DFT results

the strontium yttrium sulfide SrY₂S₃ (space group No. 164) (P-3m1 atomic arrangement with 17% mixed pairs) was studied in DFT-PBEsol, where its calculated energy gap equals 0.0 eV.

Within DFT (LDA), ZrAu4 (space group I4/m) (+2% biaxial strain in the (001) plane, other dimensions held) is found to have a DOS near EF (about ±0.2 eV) of 0.387 states/eV per atom.